Calculated properties

## Pb2CdSSe2 [I4mm], (100)-oriented surface, 8.4 Å thick
WC results
CBM depth below vacuum: 3.78 eV

## ordered Sr2.5Ca0.5Zn2 [P4/mmm], (110)-oriented surface, 8.2 Å thick
DFT-PBEsol results
N(E) within ~0.2 eV of E_F: 0.971 states/eV per atom

## InSbSSe2 [P3m1], sheet, N = 2 layers
HSE06+D3(BJ) results
conduction-band effective mass: 0.18 m₀

## La2Y2Ge2O [I4/mmm], (100)-oriented surface, 4.5 Å thick
DFT-PBEsol results
N(E) within ~0.2 eV of E_F: 1.018 states/eV per atom

## Fe3O4 [Amm2]
DFT-PBEsol results
remark: doubtful: it relaxed to a cell whose proportions differ from the given one's by over 8%
N(E) within ~0.4 eV of E_F: 0.544 states/eV per atom
highest spin moment of any atom: 3.473 Bohr magnetons
expt.: Fe3O4 (Fd-3m): ordered moment 3.7 μB (powder, for Fe, 298 K, B (octahedral) site, room temperature uncertain)

## BaSr2RhO5 [Immm], (100)-oriented surface, 3.8 Å thick
DFT-PBEsol results
surface formation energy: 0.80 J m⁻²

## YNi2B2C [I4/mmm], (100)-oriented surface, 7.0 Å thick
DFT-PBEsol results
surface formation energy: 2.44 J m⁻²

## K2NaYCl6 [R-3]
DFT-r2SCAN results
E_form: -2.41 eV atom⁻¹

## LaGa2Al4 [Cmmm], (100) surface, 10.6 Å film
DFT (LDA) results
workfunction: 4.09 eV

## NaTl2CrCl6 [P-3m1], (11-20)-oriented surface, 13.8 Å thick
DFT-HSE06 results
highest spin moment of any atom: 2.878 Bohr magnetons

## Ti5Al2C3 [R-3m], Na substituting for Ti (site 3 of 3), 1 in 20
DFT-PBEsol results
N(E) within ~0.4 eV of E_F: 0.421 states/eV per atom

## WCr4 [I4/m], (110) surface, 9.2 Å film
vdW-DF-C09 results
N(E) within ~0.2 eV of E_F: 0.781 states/eV per atom

## HfNi2Si2 [I4/mmm], Ge incorporated on the Ni sublattice, 1 out of 10
DFT-PBEsol results
substitution energy: 2.24 eV

## Al3N2As [P3m1], neutral N vacancy (site 3 of 4), 36-atom cell, from the pure elements
mBEEF results
remark: doubtful: it includes the strain energy of another functional's geometry
E_form: 5.39 eV

## CoNi3 [R-3m]
MACE-MPA-0 (machine-learned potential) results
minimum optical phonon frequency ω_min at the Γ point (imaginary modes negative): 106.2 1/cm

## Ba2Fe3CuGa10 [Cm]
DFT-HSE06 results
remark: doubtful
E_form: -0.21 eV atom⁻¹

## Cd3S2Te [Cm], Mn incorporated on the Cd sublattice (next to 3 S and 1 Te), 1 out of 15
DFT-PBEsol results
net spin magnetisation per cell: 5 Bohr magnetons
highest spin moment of any atom: 4.128 Bohr magnetons

## Mo3VS3Te5 [P1], Ta incorporated on the Mo sublattice (site 1 of 3), 1 out of 6
r2SCAN+rVV10 results
substitution energy: -0.77 eV

## Ca2Zn3GaGe4 [C222], Bi incorporated on the Ge sublattice (site 1 of 3), 1 out of 12
SG4 results
N(E) within ~0.4 eV of E_F: 0.238 states/eV per atom

## Ta3W3C2N4 [P3m1], Cl substituting for N (site 3 of 4), 1 in 16
r2SCAN+rVV10 results
N(E) within ~0.4 eV of E_F: 0.228 states/eV per atom

## Rb2MgCdF6 [P4/mmm], neutral vacancy on the Cd sublattice, 40-site supercell, all Δμ = 0 relative to the elemental phases
vdW-DF-C09 results
remark: doubtful: it includes the strain energy of another functional's geometry
E_form: 7.70 eV

## La3AuZn2 [P4/mmm]
DFT-PBEsol results
elastic constant C33: 74.68 GPa
elastic constant C44: 29.73 GPa
Poisson's ratio ν_H in the Hill approximation: 0.329
speed of sound (longitudinal, polycrystalline): 3.313 km s⁻¹
transverse elastic wave velocity in the polycrystal: 1.671 km s⁻¹
Debye temperature from elastic constants: 190.0 K

## In2SbBi [I-42d], (110)-oriented surface, 9.4 Å thick
DFT-PBEsol results
surface formation energy: 0.38 J m⁻²

## ZrGe2O6, (10-11) film, thickness: approx. 12 Å, indexing: ordered cell, substitution: Se for outermost O
DFT-PBEsol results
⟨d_NN⟩: 1.905 Å
z_max − z_min of the atomic positions: 13.00 Å
distance from a substituted site to the nearest host atom in the film: 2.352 Å